First-principles data

Formula	System	Theory	Remark	Quadrupole coupling C_Q of ⁷¹Ga [MHz]	Field-gradient asymmetry η
a-InGaZnO₄	Ga atom (bonded to 5 O; 2.75 Å from the defect) at an O vacancy holding one H (charge -1; as H on metal; the missing O was bonded to 1 In, 1 Ga and 1 Zn; nearest metals In at 1.9 Å, Ga at 2.1 Å, Zn at 2.1 Å, Ga at 2.8 Å and Ga at 3.2 Å)	r2SCAN meta-GGA	such values missed their lab check; a learned potential made the glass; it may ionize in a larger cell; metals trap two of the electrons, and in HSE06 such forms are almost never as stable as charge +1	18.9	0.64